Simulation summary

YZrIn$_2$ (P4/mmm) / DFT (r2SCAN) / interband ε2 (3 eV) 15 / interband ε2 (5 eV) 10
Sr$_2$MgPd$_4$Bi$_3$ (P$\bar{4}$m2) / r2SCAN+rVV10 / interband ε2 (3 eV) 8.1 / interband ε2 (5 eV) 6.0